compound & space group & case & functional & remark & result & experiment \\
\hline
zinc blende GaN & F-43m, No. 216 & Ru on the Ga site, 1 out of 16 & LDA & - & calculated widest gap near the Fermi level 1.333 eV; calculated gap between filled and empty levels 0.000 eV & undoped GaN (zincblende, F-43m): band gap = 3.3 eV (0 K) \\
TaNb6 & I4/mmm, No. 139 & (1 0 0) surface, 4.9 Å thin film & HISS & doubtful: it includes the strain energy of another functional's geometry & surface energy 2.47 J/m² & - \\
TaNb6Ru7 & P-1, No. 2 & W on the Nb site (8-fold site), 1 out of 12 & rev-vdW-DF2 & doubtful: it includes the strain energy of another functional's geometry & substitution energy 0.93 eV & - \\
Sr2PdAg3Zn4 & P-4m2, No. 115 & Hg on the Zn site (site 1 of 3), x_Hg = 12.5% & r²SCAN+SOC & - & density of states within about 0.4 eV of the Fermi level 0.434 states/eV per atom & - \\
SnSeTe & Pnma, No. 62 & - & PBEsol & - & lattice constant a 15.92 Å; lattice constant b 4.030 Å; lattice constant c 5.845 Å; density 5.761 g/cm³; mean distance to the nearest neighbour 2.802 Å; shortest distance between two atoms 2.753 Å & - \\
Pd5Au2Cu & I4/mmm, No. 139 & Pt on the Pd site (next to 4 Au and 8 Pd), 1 out of 20 & PBEsol & - & density of states within about 0.4 eV of the Fermi level 1.083 states/eV per atom & - \\
Mg6ZnGa & I4/mmm, No. 139 & Tl on the Ga site, 1 out of 5 & rVV10 & doubtful: it includes the strain energy of another functional's geometry & substitution energy 0.51 eV & - \\
Zn2SnGeAs4 & C2, No. 5 & - & LDA & - & calculated band gap 0.00 eV & - \\
Cd2Hg2ZnSe5 & I-4m2 & (100) surface, 4.2 Å film & HSE06 & - & mean distance to the nearest neighbour 2.524 Å; distance between the film's outermost nuclei 2.691 Å; shortest distance between two atoms 2.379 Å & - \\
MgCdSSe & Pmn21 & (100) surface, 10.4 Å film & rev-vdW-DF2 & - & ionization potential 6.17 eV & - \\
Cr2GaC & R3m & (11-20) surface, 8.5 Å film & PBEsol & - & calculated band gap 0.00 eV & bulk Cr2GaC (Cr2AlC type, P63/mmc): band gap = 0 eV (a metal, no gap) \\
Ca5Si2Bi & Fmmm, No. 69 & neutral Ca self-interstitial, 32-atom simulation cell & LDA & doubtful: the average over energy may be far from the value at the Fermi level itself, and can even change the other way & density of states within about 0.4 eV of the Fermi level 0.460 states/eV per atom & - \\
KLaGeSe4 & P21 & neutral La vacancy, 28-atom cell, from the pure elements & HSE06 & doubtful: it includes the strain energy of another functional's geometry & defect formation energy 8.45 eV & - \\
Hf4ZrS4Se6 & Cm, No. 8 & - & HISS & doubtful & mean electron mass 0.68 electron masses & - \\
Co4NiVS8 & R3m, No. 160 & - & HSE06 & - & largest spin moment on one atom 2.240 μB & - \\
Al4GaP2As3 & Cm & - & WC & - & hole mass (harmonic mean over directions) 0.359 m_e & - \\